Calculated properties

Task: estimate the PBEsol on HSE06 geometries result for a hafnium–vacancy defect pair (Hf<sub>Al</sub>–v<sub>Al</sub>) in alpha-aluminum(III) oxide (charge 0, spin 1, about C1 symmetry, nucleus: Al with 6 O at 1.82 to 1.98 Å, 1.93 Å from the atom with the most spin, mean of 2 alike) (remark: the isotropic part lacks core polarization).
Answer: ²⁷Al isotropic hyperfine coupling constant -9.19 MHz and axial part b of the aluminum-27 hyperfine interaction (A∥ = A<sub>iso</sub> + 2b) 0.41 MHz

Task: estimate the r²SCAN on HSE06 geometries result for a strontium atom occupying an aluminum lattice site (Sr<sub>Al</sub>) in 2H-aluminium nitride (charge +1, spin 1, about Cs symmetry, nucleus: Al with 4 N at 1.85 to 1.94 Å, 1.94 Å from the atom with the most spin, mean of 2 alike) (remark: the isotropic part lacks core polarization).
Answer: ²⁷Al isotropic hyperfine coupling constant -9.92 MHz and axial part b of the aluminum-27 hyperfine interaction (A∥ = A<sub>iso</sub> + 2b) 0.29 MHz